{"compound": "orthorhombic ordered Mg₀.₅Zn₀.₅O", "space_group": "Pmc2₁, #26", "system": "B_{O} center, ordered alloy, lattice site 2a, coordination shell Mg ×2, Zn ×2 at avg. 1.98 Å", "method": "DD-RSH-CAM", "shortest B–Zn separation, defect charge -1 [Å]": 2.03, "off-center displacement of B (charge state -1) [Å]": 0.15}